1. Pb6S5Te (P2/m), (110) surface, 3.7 Å film: r²SCAN+rVV10 surface formation energy 0.59 J/m²
2. Pt4Pd4Bi (I4/mmm), (100) surface, 8.5 Å film: hybrid DFT (HSE06) (remark: doubtful: it includes the strain energy of another functional's geometry) surface formation energy 1.50 J/m²
3. hexagonal SrPdSb (P6₃/mmc, #194), (112̄0) slab, film thickness 11.2 Å: PET-OMat-S (machine-learned potential) surface formation energy 0.78 J/m²
4. cubic VGe (P2₁3, #198), (001) slab, film thickness 9.6 Å: DFT (r2SCAN) surface formation energy 1.66 J/m²
5. CdZn2SeTe2 (I-4m2), (100) surface, 8.6 Å film: HSEsol (remark: doubtful: it includes the strain energy of another functional's geometry) surface formation energy 0.30 J/m²
6. tetragonal Pd₇In (I4/mmm, #139), (100) slab, film thickness 5.9 Å: MACE-MPA-0 (machine-learned potential) surface formation energy 1.47 J/m²
7. cubic TlAt (Fm3̄m, #225), (001) slab, film thickness 10.5 Å: PET-MAD-S 1.6 (machine-learned potential) surface formation energy 0.08 J/m²
8. InGeO3 (P-31m), (10-10) surface, 13.9 Å film: DFT (LDA) (remark: doubtful: it includes the strain energy of another functional's geometry) surface formation energy 1.30 J/m²